With LDA, we obtain for H_i^{0} in trigonal TaNbN (P3m1) (27-atom supercell, referenced to the pure elements) (remark: doubtful: it includes the strain energy of another functional's geometry) an E_form of -0.2 eV.

Calculations on Cu_i^{0} in rhombohedral MgSnSb2 (R3m) (28-atom supercell, referenced to the pure elements) with SevenNet-l3i5 (machine-learned potential) yield an E_form of 0.3 eV.

Calculations on V_Al^{0} in rhombohedral InAlS3 (R3c) (30-atom supercell, referenced to the pure elements) with PBE yield an E_form of 5.6 eV.

With PBE, we obtain for V_Y^{0} in cubic Na3CaYSe4 (P-43m) (36-atom supercell, referenced to the pure elements) an E_form of 7.6 eV.

With rev-vdW-DF2, we obtain for Mo_Te^{0} in trigonal ordered MoS1.5Te0.5 (P3m1) (24-atom supercell, referenced to the pure elements) an E_form of 3.5 eV.

With PET-OMat-S (machine-learned potential), we obtain for La_i^{0} in trigonal lanthanum sesquioxide (P-3m1) (biaxially strained by -1% in the (0001) plane, supercell of 30 atoms, lanthanum-rich) an E_form of 5.6 eV.

Calculations on V_Zr^{0} (site 3 of 3) in trigonal Zr6C5N (P-3m1) (36-atom supercell, referenced to the pure elements) with SevenNet-l3i5 (machine-learned potential) yield an E_form of 7.9 eV.

Calculations on V_B^{0} in hexagonal NaPt3B (P6/mmm) (30-atom supercell, referenced to the pure elements) with PET-OMat-S (machine-learned potential) yield an E_form of 1.9 eV.

Calculations on H_i^{0} in cubic tantalum(IV) carbide (Ta-rich limit, 32-atom supercell) with r2SCAN (remark: doubtful: it includes the strain energy of another functional's geometry) yield an E_form of 2.0 eV.

Calculations on In_Al^{0} (site 1 of 2) in rhombohedral ordered In0.5AlGa0.5S3 (R3) (30-atom supercell, referenced to the pure elements) with RPBE+D3 (remark: doubtful: it includes the strain energy of another functional's geometry) yield an E_form of 1.7 eV.

With PBEsol, we obtain for V_Hg^{0} in triclinic ordered Mg0.5Cd0.25Hg0.25Te (P1) (32-atom supercell, referenced to the pure elements) an E_form of 2.3 eV.

Calculations on a neutral Ti-on-Pt antisite (next to 3 S and 3 Se) in TiPt2S2Se4 (P3m1) (36-atom cell, from the pure elements) with PBE+D3(BJ) yield an E_form of -1.6 eV.